Within r2SCAN+rVV10, the etch step (*Si)GeCl3 + *Si-Cl → *Si-*Si + GeCl4(g), where the two that stay were already bonded before the step (GeCl4 leaving, with a neighbour's Cl; once the site has reacted with 2 Cl2; Ge in place of the reacting Si atom) on dimer-reconstructed Si(100)-(2×1) surface with each dimer atom capped by one Cl (1.18 nm² supercell) (remark: includes the strain of a crowded layer) is found to have a zero-point correction to the activation barrier (from an intermediate) of -0.02 eV and a zero-point correction to the reaction energy (to the separated products) of -0.04 eV.
Within r2SCAN+rVV10, the reaction O-H* + SiH2(NEt2)2 → O-SiH2(NEt2)* + HNEt2 (first ligand exchange) on α-cristobalite SiO2(101) surface with a single-silanol density of 4.9 nm⁻² (1.63 nm² supercell) is found to have a zero-point correction to the activation barrier (from the adsorbed state) of 0.08 eV, a zero-point correction to the transition-state energy (relative to the separated reactants) of 0.08 eV, a zero-point correction to the adsorption energy before reaction of -0.01 eV and a zero-point correction to the reaction energy (from the separated reactants to the separated products) of 0.03 eV.
Within r2SCAN+rVV10, the reaction SiH2* → SiH* + H* (decomposition of an adsorbed fragment; the group's H moves to a surface Si atom that is two bonds from its site) bridging the two atoms of one dimer (Si and Ge) on clean Si(001)-(2×1) apart from the reaction site (2.36 nm² supercell) is found to have a zero-point correction to the activation barrier of -0.10 eV.
Within r2SCAN+rVV10, the reaction CH3* + H* → CH4(g) (recombinative desorption) at an adatom and the nearest rest atom (N-CH3 and Ga-H) on (2×2) N-adatom reconstruction of GaN(0001) (otherwise H-covered) (1.05 nm² supercell) (remark: its electronic state is in doubt) is found to have a zero-point correction to the activation barrier of -0.25 eV.
The reaction O-HfI3* + H2O → O-HfI2(OH)* + HI (co-reactant's ligand exchange; following O-H* + HfI4 → O-HfI3* + HI; the grafted Hf is bonded to two O and one OH of the surface) on hydroxylated (-111) surface of monoclinic HfO2, bearing 2.3 terminal and 2.3 bridging OH groups per square nanometre (1.31 nm² supercell) was studied in r2SCAN+rVV10, where its zero-point correction to the activation barrier (from the adsorbed state) equals -0.17 eV, its zero-point correction to the transition-state energy (relative to the separated reactants) equals -0.07 eV, its zero-point correction to the adsorption energy before reaction equals 0.10 eV and its zero-point correction to the reaction energy (from the separated reactants to the separated products) equals -0.10 eV.
Within r2SCAN+rVV10, the etch step HF(g) → F (on 1 Ir) + H (on 1 Ir) (HF breaking its H-F bond) on uncovered Ir(111) surface (1.02 nm² supercell) is found to have a zero-point correction to the activation barrier (from the adsorbed state) of -0.13 eV, a zero-point correction to the transition-state energy (relative to the separated reactants) of -0.10 eV, a zero-point correction to the adsorption energy before reaction of 0.02 eV and a zero-point correction to the reaction energy (from the separated reactants to the product) of -0.02 eV.
The reaction SiCl3CH3(g) → SiCl2CH3* + Cl* (dissociative adsorption; SiCl2CH3 goes to the C atom and Cl to the Si atom) at an atom of a step's edge and the lower terrace's nearest (bare C and bare Si) on otherwise H-covered 4H-SiC(0001) with bilayer steps (2.62 nm² cell) was studied in r2SCAN+rVV10, where its zero-point correction to the activation barrier (from the adsorbed state) equals 0.01 eV, its zero-point correction to the transition-state energy (relative to the separated reactants) equals 0.04 eV, its zero-point correction to the adsorption energy before reaction equals 0.03 eV and its zero-point correction to the reaction energy (from the separated reactants to the product) equals 0.09 eV.
The reaction H2(g) + Br* → H* + HBr(g) (exchange with a surface group; the two bonds swap partners) at a surface Ge atom on Br-passivated Ge(001)-(2×1) (2.56 nm² supercell) was studied in r2SCAN+rVV10, where its zero-point correction to the activation barrier (from the adsorbed state) equals 0.04 eV, its zero-point correction to the transition-state energy (relative to the separated reactants) equals 0.07 eV, its zero-point correction to the adsorption energy before reaction equals 0.03 eV and its zero-point correction to the reaction energy (from the separated reactants to the separated products) equals 0.06 eV.